Computed values

compound, case, functional, remark, Si-H bond distance [Å], length of the shortest silicon–silicon bond [Å], d_max(Si–Si) [Å]
clean Si(100)-p(2×2) surface with asymmetric dimers, "surface Si atom (bonded to H and 3 Si; 0.5 Å below the adsorbate-free surface's top heavy atom) beside reacted B2H6 (rearranged), 0.85 nm⁻² coverage", r²SCAN+rVV10, other products may be lower, 1.65, 2.35, 2.37